amorphous Si82Al10La8 oxide by DFT (r2SCAN) (remark: a learned potential made the glass) → static dielectric constant 5.40
amorphous Si32.8Ba4.6Mg4.2O26.9N31.6 by DFT (r2SCAN) (remark: a learned potential made the glass) → static dielectric constant 8.23
amorphous Ga12.7In9.5Sn9.5Zn7.9O60.3 by DFT (r2SCAN) (remark: a learned potential made the glass) → static dielectric constant 14.6
amorphous In26.7Zr6.2Ga5.8O61.2 by DFT (r2SCAN) (remark: a learned potential made the glass) → static dielectric constant 18.3
amorphous Al56Si23Ca21 oxide by DFT (r2SCAN) (remark: a learned potential made the glass) → static dielectric constant 8.52
amorphous Si83B17 oxynitride with 83% N by DFT (r2SCAN) (remark: a learned potential made the glass) → static dielectric constant 7.42
amorphous Ge5Si2Se3 by DFT (r2SCAN) (remark: a learned potential made the glass) → static dielectric constant 16.8
amorphous In23.7Zn8.9Si7.6O59.8 by DFT (r2SCAN) (remark: a learned potential made the glass) → static dielectric constant 14.2
amorphous Hf21.5Y11.6Si2.1O64.7 by DFT (r2SCAN) (remark: a learned potential made the glass) → static dielectric constant 18.6
amorphous Hf22.4Al9Zr5.1La2.8O36.4N24.3 by DFT (r2SCAN) (remark: a learned potential made the glass) → static dielectric constant 21.3
amorphous Zr18.4Ta9.5Si3.8O68.3 by DFT (r2SCAN) (remark: a learned potential made the glass) → static dielectric constant 19.1
amorphous Sb2S3 by DFT (r2SCAN) (remark: a learned potential made the glass) → static dielectric constant 19.6
amorphous Ti18.2Y18.2O63.6 by DFT (r2SCAN) (remark: a learned potential made the glass) → static dielectric constant 23.9
amorphous Al19Zr11.3Si6.2O63.5 by DFT (r2SCAN) (remark: a learned potential made the glass) → static dielectric constant 11.0
amorphous germanium-selenium-sulfur (26 at.% Ge, 39 at.% Se and 35 at.% S) by DFT (r2SCAN) (remark: a learned potential made the glass) → static dielectric constant 6.52
amorphous Sn38Zn33Hf29 oxide by DFT (r2SCAN) (remark: a learned potential made the glass) → static dielectric constant 15.8
amorphous Ti74Hf19Ba7 oxide by DFT (r2SCAN) (remark: a learned potential made the glass) → static dielectric constant 26.8
amorphous Sn26.8In5.8Si1.7O65.7 by DFT (r2SCAN) (remark: a learned potential made the glass) → static dielectric constant 14.0
amorphous Ti23.3Nb8.6O68.1 by DFT (r2SCAN) (remark: a learned potential made the glass) → static dielectric constant 29.0
amorphous Sn56Hf23Al21 oxide by DFT (r2SCAN) (remark: a learned potential made the glass) → static dielectric constant 14.3
amorphous Nb11Ge8.3Si6.4Ta4.9O69.3 by DFT (r2SCAN) (remark: a learned potential made the glass) → static dielectric constant 10.6
amorphous Al29.4Mg10.1Y2.5O58 by DFT (r2SCAN) (remark: a learned potential made the glass) → static dielectric constant 9.27
amorphous In77Sn23 oxide by DFT (r2SCAN) (remark: a learned potential made the glass) → static dielectric constant 15.4
amorphous Ga30Ge25Se33Te12 by DFT (r2SCAN) (remark: a learned potential made the glass) → static dielectric constant 17.2